{"compound": "the reaction cyclo[CCCH2CH2CHCHCH2CH]* → cyclo[CCCH2CH2CCHCH2CH]* + H* on Ru(0001)", "method": "rev-vdW-DF2", "transition-state C–H bond length for the bond being broken [Å]": 1.64, "ν‡ (magnitude of the imaginary frequency, fixed slab) [cm^-1]": 769, "q_Bader(ads) at the TS [e]": -1.01, "ZPE correction to the forward barrier [eV]": -0.13}
{"compound": "Hf₀.₅Zr₀.₅O₂ (polar orthorhombic Pca2₁) doped with La on 12.5% of the cation sublattice and charge-balanced by vacancies on 3.12% of O sites", "system": "Hf₁₄Zr₁₄La₄O₆₂ SQS (one configuration), (111) film, in-plane strain 0% biaxial, single domain, long axis labelled 1, polarization axis labelled 3 with its sense taken from the fluorite parent", "method": "DFT-r2SCAN", "remark": "not checked against measurements", "piezoelectric constant e31 [C m⁻²]": -1.51, "piezoelectric constant e32 [C m⁻²]": -1.57, "piezoelectric constant e15 [C m⁻²]": 0.01, "piezoelectric constant e24 [C m⁻²]": 0.55}
{"compound": "FeF(CO)₃⁺ + F + 2e⁻ channel in electron ionization of gaseous FeF₂(CO)₃", "method": "ωB97M-V//ωB97X-D3(BJ)", "remark": "not checked against measurements", "thermochemical threshold at 0 K [eV]": 11.60}
{"compound": "α-phase AlF₃(11-20)", "system": "reaction Al* + pyridine(g) → Al(py)* (py = pyridine) at a top Al atom (originally bonded to 5 F), surface unit cell of 1.39 nm²", "method": "RPBE//r²SCAN+rVV10", "remark": "not checked against measurements", "ligand uptake energy (negative = exothermic) [eV]": -1.02}
{"compound": "porous organosilicate glass (SiCOH) with two methyl groups to three Si (modelled as Si27C18O45H54)", "system": "reaction Si-O + H2O → Si-OH + H-O of one molecule with one Si-O bond, at one 1.63 Å bond picked as typical, with the attacked Si bonded to 3 O and 1 C, and the leaving O to 2 Si at an angle of 133° to the bond, in the product", "method": "r²SCAN+rVV10", "remark": "the glass is a bond-switching model", "Si(attacked)–O(leaving) distance [Å]": 3.18, "distance between the attacked Si and the O of the molecule [Å]": 1.63, "separation between the incoming molecule's O and the transferred H [Å]": 3.29, "distance between the leaving O and the transferred H [Å]": 0.97}
{"compound": "methylated a-SiO₂ representing SiOCH, with surface densities of 2.8 nm⁻² for Si-CH₃ and 1.4 nm⁻² for OH", "system": "reaction O-H* + Hf(NEtMe)4 → O-Hf(NEtMe)3* + HNEtMe (Hf(NEtMe)4 = tetrakis(ethylmethylamido)hafnium), 1.45 nm² surface unit cell", "method": "optB88-vdW//r²SCAN+rVV10", "remark": "not checked against measurements; one patch of a glass that a learned potential made; the slab may have a lower form", "energy of the adsorbed products relative to the separated reactants [eV]": -2.77, "ΔE, separated reactants → separated products [eV]": -1.60, "reaction energy from the separated reactants to the separated products, with the surface annealed [eV]": -1.78, "product desorption energy [eV]": 1.17}
{"compound": "interstitial fluorine in amorphous indium gallium zinc oxide (In:Ga:Zn = 1:3:6)", "system": "site where it relaxes to a fluoride ion in the -1 charge state, d(F–In) = 2.11 Å, d(F–Zn) = 2.16, 2.26 Å, EF = EC, μ_F = ½E(F₂)", "method": "DFT-HSE06", "remark": "a learned potential made the glass; not checked against measurements; one site in one model", "E_f (q = -1) [eV]": -3.27}
{"compound": "polar orthorhombic HfO₂ with Ce substituting for 6.25% of the cations", "system": "+3% biaxially strained (111) film, disorder represented by a single Hf₃₀Ce₂O₆₄ SQS, concerted polarization flip along the tetragonal pathway", "method": "HSE06 on r²SCAN+rVV10 geometries", "remark": "the tetragonal structure is distorted", "calculated E_gap (at the transition state) [eV]": 3.92}